crystal & space group & case & functional & remark & result \\
\hline
monoclinic HfZrMoN$_2$ & #8 & - & r2SCAN & - & mean distance between the molybdenum site and the 3 closest atoms 2.158 angstrom \\
monoclinic TaW$_3$C$_2$N$_2$ & #8 & uniaxial [001] strain of +1.6% & r2SCAN & - & maximum first-shell C–neighbour separation r$_{max}$ 2.244 angstrom; ⟨ε$_⊥$⟩ -0.369 % \\
rhombohedral Sc$_2$InS & #160 & - & MACE-MPA-0 (machine-learned potential) & - & average volume per atom 21.1 Å3/atom \\
monoclinic NbMoCu$_2$Al$_4$ & #5 & - & r2SCAN & - & formation energy per atom -0.19 eV atom⁻¹ \\
BaCaRh2O8 & C2 & - & HSE06 & - & theoretical E$_g$ 1.24 eV \\
orthorhombic InAs$_2$Al$_2$P$_5$ & #20 & - & r2SCAN & doubtful & harmonic mean of the directional hole effective masses 0.288 m_e \\
monoclinic Hf$_2$Te$_3$SCl$_4$ & #8 & - & SevenNet-l3i5+D3(BJ) (machine-learned potential) & - & formation energy per atom -1.26 eV atom⁻¹ \\
cubic ScIrCoSn & #216 & - & PBEsol+SOC & - & magnetic moment 0.26 Bohr magnetons per atom \\
SrAg2Pt & Cmcm & on the lattice of SrMg2Pt & r2SCAN+SOC & - & near-Fermi-level density of states (DOS, window half-width ≈ 0.2 eV) 0.332 states/eV per atom \\
Ba3Sc2HfO9 & P-3m1 & - & SevenNet-0 (machine-learned potential) & - & formation energy per atom -3.03 eV atom⁻¹ \\
LiAuSe & Cmcm & - & r2SCAN & - & formation energy per atom -0.71 eV atom⁻¹ \\
monoclinic TaWCr$_2$C$_4$ & #12 & - & HSE06 & doubtful & formation energy per atom -0.07 eV atom⁻¹ \\
tetragonal BeAl$_2$SiN$_4$ & #121 & - & PET-OMat-S (machine-learned potential) & - & modulus of rigidity (Hill average) 141.4 GPa; Young's modulus E in the Hill approximation 344.4 GPa; elastic modulus C$_{11}$ 317.1 GPa; elastic modulus C$_{12}$ 141.3 GPa; elastic modulus C$_{13}$ 144.2 GPa; elastic modulus C$_{33}$ 341.1 GPa \\
trigonal SnZrVS$_6$ & #156 & - & r2SCAN+rVV10 & doubtful: it includes the strain energy of another functional's geometry & formation energy per atom -1.12 eV atom⁻¹ \\
trigonal MoTiSiC$_3$ & #156 & - & PET-OMat-S (machine-learned potential) & - & formation energy per atom 0.11 eV atom⁻¹ \\
monoclinic KAgGe$_2$H$_6$ & #6 & - & vdW-DF3-opt2 & doubtful: it relaxed to a cell whose proportions differ from the given one's by over 8% & formation energy per atom 0.07 eV atom⁻¹ \\